Calculated properties

Calculations on Vac_O–La_Hf in baddeleyite-type HfO2 (charge 0, spin 1/2, on the O site with 3 Hf at a mean 2.08 Å, about C1 symmetry, nucleus: La with 7 O at 2.23 to 3.13 Å, part of the defect, 3.74 Å from the atom with the most spin) with r²SCAN on HSE06 geometries (remark: hardly checked against measurements for such a metal; the isotropic part lacks core polarization) yield an isotropic part of the ¹³⁹La hyperfine tensor of 413 MHz and an anisotropic HF constant b of ¹³⁹La (defined by A∥ = a + 2b) of 43.5 MHz.

Calculations on a C atom (in C6H15InN; bonded to 2 H, N and C) of reacted (3-dimethylaminopropyl)dimethylindium (split into C6H15InN (on O) and CH3 (on In)) on bare amorphous InGaZnO4 (coverage 0.86 per nm²) with r²SCAN on r²SCAN+rVV10 geometries (remark: one small patch, and a learned potential made the glass; other products may be lower) yield an atoms-in-molecules (AIM) charge on C in the ground state of 0.32 e, a final-state partial charge on C from Bader analysis, including the charge of the core hole of -0.77 e and a screening electrons gained by the adsorbate with the core hole (Bader count, which overstates charge transfer) of 0.10.

Calculations on HfI4 adsorbed on a full inhibitor layer of butylphosphonic acid (bound by BuPO3H2 → PC4H10O3* + ½ H2; 5.7 per nm²), less one molecule per cell, on bare Ru(0001) (1.57 nm² cell, gas at 10 Pa) with transition-state theory on optB88-vdW//r²SCAN+rVV10 (remark: not checked against measurements; the reference layer relaxed to a lower form; with estimated vibrations) yield a log10(equilibrium coverage) of the molecularly adsorbed species at 250 °C, as a fraction of sites and with reactions neglected of -8.5.

Calculations on wurtzite AlN co-doped with Li (4.17% of cation sites) and Ta (4.17% of cation sites) (σ = 0, single SQS configuration, Al44Li2Ta2N48) with LDA (remark: the same calculation in r2SCAN+rVV10 missed its lab check) yield a high-frequency dielectric constant perpendicular to the c axis of 4.68 and an optical dielectric constant along the c-axis of 4.98.

Calculations on gaseous Ni(CO)3(CNMe)⁻ (doublet, anion of: tricarbonyl(methyl isocyanide)nickel) with ωB97X-D3(BJ) (remark: the ion is at best metastable) yield a shortest center-to-ligand Ni-C distance of 1.787 Å, a max. central atom-ligand distance d(Ni-C) of 2.016 Å, a minimum bond angle θ(C–Ni–C) of 101 ° and a max. bond angle C-Ni-C of 115 °.

With RPBE, we obtain for a single Rh adatom at an A step (with a square microfacet), with Si in every second site of its edge, of Rh(111) (remark: the adatom is metastable, as it's lower once it enters or rearranges the surface; the added element's arrangement is assumed) a total-energy difference, adatom at the base of the step minus adatom on the terrace of -1.216 eV.

With r²SCAN+rVV10 on rev-vdW-DF2 geometries, we obtain for an ordered monolayer of the phosphonic acid C10H6F17O3P (R-PO(OH)2 → RPO3H* + H*, R = 1H,1H,2H,2H-perfluorodecyl, H* on a surface anion) on bare monoclinic ZrO2(-111) (2.25 molecules per nm², 1 per cell) (remark: not checked against measurements; protons moved, so the layer isn't quite the equation's product) an energy of reaction per attached molecule starting from the unfunctionalised substrate and the gas (negative if downhill) of -4.56 eV.

With B2GP-PLYP-D3(BJ)//ωB97X-D3(BJ), we obtain for the gas-phase dissociation TaF4(NHMe) → TaF3(NHMe) + F (remark: not checked against measurements) a bond dissociation energy (BDE) at 0 K of 6.31 eV.

Calculations on gaseous SiHBr3 (name: tribromosilane) with ωB97X-D3(BJ) yield a zero-point energy of 0.351 eV, an ω_min (harmonic) of 107 1/cm and a maximum harmonic vibrational wavenumber of 2327 1/cm.

Calculations on interstitial Al in Al4Ca in I4/mmm with r²SCAN (remark: this method missed its lab check on diffusion in compounds) yield a basal-plane migration energy of 0.37 eV, a Q⊥c (formation plus migration), stoichiometric crystal at 300 °C of 2.43 eV, an activation energy for migration along [001] of 0.73 eV and an activation energy for diffusion along c (formation + migration), stoichiometric crystal at 300 °C of 2.79 eV.

With r²SCAN, we obtain for a Zn atom (bonded to 4 O; 3.47 Å from the defect) at an O vacancy holding one H (charge -1; as H on metal; the missing O was bonded to 1 In and 3 Zn; nearest metals Ga at 1.5 Å, In at 1.8 Å, Zn at 2.5 Å, Zn at 2.6 Å and Zn at 3.3 Å) in a-InGaZnO (In:Ga:Zn = 1:1:4) (remark: not checked against measurements; a learned potential made the glass; metals trap two of the electrons, and in HSE06 such forms are almost never as stable as charge +1; without the cell's charged background, about 0.2 eV higher per unit of positive charge; with the core hole its sign may differ) an initial-state Zn 1s core-level shift (CLS) from the mean Zn binding energy in the defect-free film of 0.02 eV and an initial-state chemical shift of the Zn 1s XPS binding energy from the same atom's defect-free value of 0.05 eV.

Calculations on W in place of one Si atom in the top plane of the Si-terminated tetragonal MoSi2(112) surface with rev-vdW-DF2 yield a height of W relative to the top atomic plane of the clean surface of -0.20 Å, a W displacement from the ideal lattice site of 0.23 Å, a shortest d(W–Si) of 2.41 Å, a shortest d(W–Mo) of 2.53 Å, a Bader net atomic charge Q(W) of 0.10 e and a Δr_max (host atoms) of 0.29 Å.

With optB88-vdW//rev-vdW-DF2, we obtain for the dissociation step *W(C2H5)F2 → *WF2 + *C2H5 on the (110) facet of W (remark: the same calculation in rev-vdW-DF2 missed its lab check) a forward barrier E_a,fwd, referenced to the adsorbed reactant of 0.54 eV.

With one-shot HSE06 on r²SCAN+rVV10 orbitals and geometries, we obtain for a T-phase (P42/nmc) Hf0.5Zr0.5O2 (110) film with 4 layers of metal ions and vacuum on both sides (indexed with a = 3.6 Å, b = 3.6 Å, c = 5.2 Å, alternating Hf/Zr planes, unpassivated, symmetry imposed) (remark: this method missed its lab check; keeps its phase only while its symmetry is held; the k-mesh can miss a band edge) an ionisation potential from the bulk valence band maximum averaged over the two faces of 9.03 eV.

Calculations on indium-doped wurtzite AlN (16.7% of cation sites) ((0001) film, 0% epitaxial strain, one Al40In8N48 SQS supercell) with r²SCAN+rVV10 yield a volume per cation site of 22.22 Å3, a c-to-a ratio of 1.608, an average internal parameter u of 0.3806 and a mean biaxial stress (tension positive) of -0.1 GPa.

Calculations on the reaction N-H* + IMe → N* and (IMe·H)* (IMe = 1,3-dimethylimidazol-2-ylidene) on NH2/NH-terminated amorphous Si3N4 (4.3 NH2/nm², 4.3 NH/nm²) (1.16 nm² supercell, gas pressure 10 Pa) with transition-state theory on r²SCAN+rVV10 (remark: this method missed its lab check on sticking probabilities; its edge-sharing tetrahedra may be unusually reactive; one patch of a glass that a learned potential made; the slab has a lower form) yield an Arrhenius activation energy referenced to the adsorbed state at 250 °C of 0.37 eV, a lg(A/s⁻¹) for the forward reaction of the adsorbed reactant, T = 250 °C of 11.3, a lg(k/s⁻¹) for the reaction starting from the adsorbed state, 250 °C of 7.7, a log10 k_r (reverse reaction, k_r in s⁻¹) at 250 °C of 12.8 and a log10 of forward reaction events per site per second at 250 °C, disregarding the reverse reaction of 3.7.

With LDA, we obtain for tetragonal (P42/nmc) ZrO2 doped with 25 at.% Ge (cation basis) (σ = 0, single SQS configuration, Zr24Ge8O64) (remark: the same calculation in r2SCAN+rVV10 missed its lab check; the monoclinic phase is strongly distorted; the tetragonal cell is distorted, and is tetragonal only on average) a relative energy (monoclinic phase = 0) of -7.8 meV per formula unit.

Calculations on the gas-phase dissociative electron attachment e⁻ + GeMe2 → GeMe⁻ + CH3 with PBE0-D3(BJ)//ωB97X-D3(BJ) (remark: not checked against measurements; a structure keeps a stray imaginary mode) yield a thermodynamic threshold (T = 0 K) of 1.82 eV.

Calculations on Al(CH3)Cl_ads → Al(CH3)_ads + Cl_ads on aluminum-terminated theta-phase CuAl2(001) with harmonic transition-state theory on RPBE//rev-vdW-DF2 yield a log10 of the rate constant of the forward reaction in s⁻¹ at 200 °C of 9.3, a log10 of the rate constant of the forward reaction in s⁻¹ at 300 °C of 9.9, a log10 of the rate constant of the forward reaction in s⁻¹ at 400 °C of 10.4 and a log10 of the reverse rate constant in s⁻¹ at 300 °C, per site at unit coverages of 10.6.

With rev-vdW-DF2, we obtain for CH3O(ads) on Ir(211) (in-plane cell area 1.09 nm²) (remark: the surface itself rearranges) a Φ at 12.8 adsorbates per nm² of 4.12 eV and a mean Bader charge per adsorbate at 12.8 per nm² of -0.41 e.

With r²SCAN+rVV10//rev-vdW-DF2, we obtain for the dissociation of adsorbed Al(CH3)2Cl into adsorbed Al(CH3)2 and Cl on Mo(321) (remark: this method puts whole depositions too far uphill) a reaction energy relative to isolated adsorbed species, without coadsorbate interactions of -0.69 eV.

With r²SCAN ΔSCF, we obtain for an In atom (with a share of the trapped electrons; neighbours O at 2.10, 2.10, 2.12 and 2.13 Å; nearest metal In at 2.93 Å; 2.44 Å from the defect) at an O vacancy (charge 0; the missing O was bonded to 2 In and 1 Ga; nearest metals In at 2.0 Å, In at 2.4 Å, Ga at 2.6 Å, Zn at 3.1 Å and In at 3.8 Å) in amorphous In-Ga-Zn oxide (In:Ga:Zn = 1:1:2) (remark: not checked against measurements; a learned potential made the glass) a ΔBE(In 3d) relative to the In mean in the defect-free film of -0.76 eV.

With TASK, we obtain for the oxygen vacancy near the interface between nitrided SiO2 and the polar faces of 4H-SiC (in amorphous SiO2, 3.9 Å from interface 1 (nitrided SiO2 on Si-face 4H-SiC(0001)), site bonded to 2 Si) (remark: one site in one model; a metastable level in HSE06; not converged with the cell's size; the same calculation in HSE06 missed its lab check) a Fermi level above the 4H-SiC VBM at which charge states +2 and +1 have equal formation energy of 0.45 eV.

Calculations on the Σ5 [001] (740)/(810) asymmetrical tilt grain boundary in face-centered cubic copper with PBEsol (remark: the same calculation in r2SCAN missed its lab check) yield a grain boundary energy of 1.064 J/m².